Calculated properties

| Crystal | Space group | Functional | Result |
|---|---|---|---|
| In3PdBa2 | Cm, No. 8 | DFT (r2SCAN) | shear modulus 14.1 GPa; modulus of elasticity 37.2 GPa; Poisson's ratio ν 0.32; mass per unit volume 6.47 g/cc; bulk modulus under hydrostatic loading 30.7 GPa; elastic anisotropy index Aᵁ 3.9 |
| FeCoCaF6 | P42nm, No. 102 | r2SCAN+U | hull distance 41 meV atom⁻¹; mass per unit volume 3.77 g/cc |
| BaAu6Al | R-3m | DFT (r2SCAN) | electronic density of states N(EF) with SO coupling 0.23 per eV per atom |
| CsC2AsH6Se2 | C2/c | hybrid DFT (HSE06) | calculated energy gap 3.43 eV |